DFT results

[In(C4H4NO2)(H2O)5]²⁺(aq), octahedral, singlet, ligand bound by 1 amide N; ligand, in any protonation state: succinimidate / ωB97M-V/SMD//B3LYP-D4 with 12 explicit outer waters / net IAO charge on the outer-sphere waters: 0.64 e